compound	space group	system	functional	remark	result
Ga2ZnTe2Se2	C2, No. 5	(101)-oriented surface	r²SCAN+rVV10	may be polar	surface energy 0.59 J m-2
Ag3YTe3	P-31m, No. 162	carriers: electrons	PBEsol, with the gap widened to HSE06's	-	high-frequency dielectric constant with the band gap corrected to the HSE06 value 9.9; static relative permittivity εr with the bandgap opened to match HSE06 19.4
Ga2ScGe	P4/mmm, No. 123	(212)-oriented surface	r²SCAN	-	work function φ 3.99 eV
InHf2C MAX phase	-	-	r²SCAN	-	formation enthalpy -0.82 eV/atom
CoSe	F-43m, No. 216	-	r²SCAN	-	theoretical Eg^dir 1.03 eV
SrW2O6	C2/m	-	Boltzmann equation in r²SCAN+U	-	κC/(κP + κC) at room temperature (r2SCAN+U phonon BTE) 4.63 %; mean relative phonon linewidth at room temperature (r2SCAN+U) 2.1 %
GaCsSb2	Pna2_1, No. 33	(100)-oriented surface	r²SCAN+rVV10	-	surface energy 0.26 J m-2
Ni2Gd2O7	Fd-3m, No. 227	-	r²SCAN	-	formation enthalpy -2.19 eV/atom
PF3	Pna2_1, No. 33	-	BSE on r²SCAN	-	linear dichroism at the P 1s absorption edge 1.00 Mb; BSE depth of the lowest-energy P K-edge XAS peak below the CBM 6.7 eV
BeSeO4	I-4, No. 82	-	DD-RSH-CAM with spin-orbit coupling	-	theoretical band gap 9.61 eV
delafossite ScCuO2	R-3m, No. 166	temperature: 300	HSE	-	lattice thermal conductivity along the most conductive direction at room temperature from the Boltzmann transport equation with HSE06 47.25 W m-1 K-1; orientation-averaged phonon thermal conductivity at room temperature excluding phonon-isotope scattering (BTE with the HSE06 hybrid functional) 33.32 W m-1 K-1; HSE06-BTE ratio of four-phonon to total scattering for heat-conducting modes at room temperature 9.7 %; phonon mean free path at 50% cumulative lattice thermal conductivity at room temperature (BTE, HSE06) 120.1 nm; lattice thermal conductivity along the a axis at room temperature from the Boltzmann transport equation with HSE06 25.09 W m-1 K-1; lattice thermal conductivity κb at room temperature from HSE06 BTE calculations 25.09 W m-1 K-1
PaAu2Sn	I4/mmm	(102) surface	r²SCAN	-	surface energy 1.05 J m-2
rock-salt LuTe	Fm-3m	-	r²SCAN+rVV10	-	formation enthalpy -1.26 eV/atom
L12 Ni3Ge	Pm-3m, No. 221	(110)-oriented surface	r²SCAN	-	surface energy 2.15 J m-2
NbNS	P2_13, No. 198	-	r²SCAN+rVV10	-	formation enthalpy -1.10 eV/atom
AlZr4C4O	I4/m, No. 87	-	r²SCAN	-	volumetric mass density 6.12 g/cm³; energy of cohesion 7.13 eV/atom; electronic density of states at the Fermi level N(EF) 0.158 per eV per atom
Cs2AgAlSb2	Ibam	-	r²SCAN+rVV10	-	formation enthalpy -0.46 eV/atom
Al4Y4O11	P1, No. 1	-	at 0 K, r²SCAN	-	largest clamped electro-optic coefficient 2.36 pm/V; maximum clamped n³r/ε (ε along the applied field) 1.24 pm/V; n³r^S in the optimum orientation 21.9 pm/V
Cd2Cs2Te3	P2_12_12_1, No. 19	-	r²SCAN+rVV10	-	formation enthalpy -0.89 eV/atom
ordered ScCd0.5Zn0.5	Fm-3m, No. 225	-	r²SCAN	-	K0 78 GPa
rocksalt ScSe	-	-	PBEsol with the coupling to phonons	-	γ 5.32 mJ/(mol K²)
ordered Ga0.5Al0.5F3	R-3, No. 148	(01-12)-oriented surface	r²SCAN	-	ionization potential 10.00 eV
W3O13P2	P2_1/c, No. 14	-	r²SCAN+rVV10	-	formation enthalpy -2.34 eV/atom
Os3RuLa2	R-3m, No. 166	-	r²SCAN+rVV10, with independent particles	-	imaginary part of the film's refractive index at 248 nm 2.81; Re(ñ) of the film at 248 nm 1.88